Task: estimate the transition-state theory on RPBE with PBEsol's prefactor result for a single Sb adatom at an A step (with a square microfacet) of Pt(111) (remark: the same calculation in r2SCAN+rVV10 missed its lab check on barriers).
Answer: interlayer mass-transport rate per path, hopping mechanism, downward, at 25 °C 870 s⁻¹, interlayer mass-transport rate per path, hopping mechanism, downward, at 100 °C 67000 s⁻¹, interlayer mass-transport rate per path, hopping mechanism, downward, at 250 °C 9.5e+06 s⁻¹ and interlayer mass-transport rate per path, hopping mechanism, downward, at 400 °C 1.5e+08 s⁻¹

Q: What does transition-state theory on PBEsol give for an isolated Au adatom at the B-type step (triangular microfacet) on Zr(0001) (remark: the same calculation in r2SCAN+rVV10 missed its lab check on barriers)?
A: The interlayer mass-transport rate per path, hopping mechanism, downward, at 25 °C is 1.4 s⁻¹, the interlayer mass-transport rate per path, hopping mechanism, downward, at 100 °C is 380 s⁻¹, the interlayer mass-transport rate per path, hopping mechanism, downward, at 250 °C is 220000 s⁻¹ and the interlayer mass-transport rate per path, hopping mechanism, downward, at 400 °C is 7.4e+06 s⁻¹.

Q: What does transition-state theory on PBEsol with r2SCAN+rVV10's prefactor give for a single Al adatom at a B-type step on Al(111) with 50% Ge in the edge row, at every other site (remark: the same calculation in r2SCAN+rVV10 missed its lab check on barriers; the adatom is metastable, as it's lower once it enters or rearranges the surface; the added element's arrangement is assumed)?
A: The interlayer mass-transport rate per path, hopping mechanism, downward, at 25 °C is 3.3e+10 s⁻¹ and the interlayer mass-transport rate per path, hopping mechanism, downward, at 100 °C is 8.1e+10 s⁻¹.

Task: estimate the transition-state theory on RPBE with r2SCAN+rVV10's prefactor result for an isolated Sb adatom at the B-type step (triangular microfacet) on Cu(111) (remark: the same calculation in r2SCAN+rVV10 missed its lab check on barriers).
Answer: interlayer mass-transport rate per path, hopping mechanism, downward, at 25 °C 37 s⁻¹, interlayer mass-transport rate per path, hopping mechanism, downward, at 100 °C 4800 s⁻¹, interlayer mass-transport rate per path, hopping mechanism, downward, at 250 °C 1.2e+06 s⁻¹ and interlayer mass-transport rate per path, hopping mechanism, downward, at 400 °C 2.7e+07 s⁻¹

Q: What does transition-state theory on r2SCAN+rVV10 with PBEsol's prefactor give for a single Sn adatom at a close-packed step of Rh(100) (remark: this method missed its lab check on barriers; the program warned about an electronic state; the slab's magnetism may be an artefact)?
A: The interlayer mass-transport rate per path, hopping mechanism, downward, at 25 °C is 2.2e-07 s⁻¹, the interlayer mass-transport rate per path, hopping mechanism, downward, at 100 °C is 0.0015 s⁻¹, the interlayer mass-transport rate per path, hopping mechanism, downward, at 250 °C is 35 s⁻¹ and the interlayer mass-transport rate per path, hopping mechanism, downward, at 400 °C is 9400 s⁻¹.

Task: estimate the transition-state theory on RPBE with r2SCAN+rVV10's prefactor result for a single Co adatom at an A step (with a square microfacet) of Ir(111) (remark: the same calculation in r2SCAN+rVV10 missed its lab check on barriers).
Answer: interlayer mass-transport rate per path, hopping mechanism, downward, at 25 °C 1.3e+07 s⁻¹, interlayer mass-transport rate per path, hopping mechanism, downward, at 100 °C 1.5e+08 s⁻¹, interlayer mass-transport rate per path, hopping mechanism, downward, at 250 °C 2.4e+09 s⁻¹ and interlayer mass-transport rate per path, hopping mechanism, downward, at 400 °C 1.1e+10 s⁻¹

Q: What does transition-state theory on RPBE with r2SCAN+rVV10's prefactor give for an isolated Zn adatom at the B-type step (triangular microfacet) on Au(111) (remark: the same calculation in r2SCAN+rVV10 missed its lab check on barriers)?
A: The interlayer mass-transport rate per path, hopping mechanism, downward, at 25 °C is 4.5e+10 s⁻¹ and the interlayer mass-transport rate per path, hopping mechanism, downward, at 100 °C is 1e+11 s⁻¹.